Calculations on a neutral Vac_C center (next to 6 Hf) in TaHf5C2 (space group P3m1, no. 156) (32-atom simulation cell, with respect to the elemental phases) with PBEsol yield a formation enthalpy of 2.3 eV.
Calculations on a neutral Vac_Cd center (site 3 of 7) in ordered Cd0.875Hg0.125Se (space group P3m1, no. 156) (48-atom simulation cell, with respect to the elemental phases) with r2SCAN yield a formation enthalpy of 3.7 eV.
With r2SCAN, we obtain for a neutral Cu_La center in CuLaCa2 (space group P4mm, no. 99) (32-atom simulation cell, with respect to the elemental phases) a formation enthalpy of 1.1 eV.
With vdW-DF2, we obtain for a neutral Vac_Sr center (8-fold site) in Pd4LaSr3 (space group P4/mmm, no. 123) (32-atom simulation cell, with respect to the elemental phases) (remark: doubtful: it includes the strain energy of another functional's geometry) a formation enthalpy of 2.8 eV.
Calculations on a neutral Se vacancy (next to 1 Hf and 2 Ti) in a sheet of HfTiVSe6 (27-atom cell, from the pure elements) with PBEsol yield a formation enthalpy of 1.7 eV.
Calculations on a neutral V vacancy in CsVN2 (space group Fd-3m) (32-atom cell, from the pure elements) with r2SCAN yield a formation enthalpy of 12.0 eV.
Calculations on a neutral Lu vacancy (17-fold site) in Lu5Si3O (space group Fmmm) (36-atom cell, from the pure elements) with r2SCAN yield a formation enthalpy of 2.3 eV.
Calculations on a neutral P_As center in GaIn2P2As (space group Cm, no. 8) (36-atom simulation cell, with respect to the elemental phases) with PET-OMat-S (machine-learned potential) yield a formation enthalpy of -0.1 eV.
Calculations on a neutral Vac_Cr center in Cr2HgSe4 (space group Fd-3m, no. 227) (28-atom simulation cell, with respect to the elemental phases) with HSE06 (remark: doubtful: it includes the strain energy of another functional's geometry) yield a formation enthalpy of 5.1 eV.
Calculations on a neutral C_i center in Ni2H (space group P-3m1, no. 164) (nickel-rich, 27 atoms/cell) with r2SCAN+rVV10 yield a formation enthalpy of 0.3 eV.
With r2SCAN, we obtain for a neutral Pd-on-Bi antisite in Bi2Pd (space group Fm-3m) (24-atom cell, Pd-rich) a formation enthalpy of 0.5 eV.
Calculations on a neutral Al_In center (site 2 of 3) in Al3Ga2In3As8 (space group Cm, no. 8) (48-atom simulation cell, with respect to the elemental phases) with r2SCAN+rVV10 (remark: doubtful: it includes the strain energy of another functional's geometry) yield a formation enthalpy of -0.6 eV.
With r2SCAN+SOC, we obtain for a neutral Rh vacancy in Mg3WRh4 (space group I4/mmm) (32-atom cell, from the pure elements) (remark: doubtful: it includes the strain energy of another functional's geometry) a formation enthalpy of 2.3 eV.
Calculations on a neutral Pd_Mg center (14-fold site) in AlPd4Mg3 (space group I4/mmm, no. 139) (32-atom simulation cell, with respect to the elemental phases) with r2SCAN yield a formation enthalpy of 0.7 eV.
With PBEsol, we obtain for a neutral Ag_Ca center in AgLaCa2F8 (space group I4/mmm, no. 139) (24-atom simulation cell, with respect to the elemental phases) a formation enthalpy of 8.8 eV.
With r2SCAN+D3(BJ)-ATM, we obtain for a neutral S vacancy (site 2 of 2) in Y8SiSe3S4 (space group R-3m) (32-atom cell, from the pure elements) a formation enthalpy of 5.1 eV.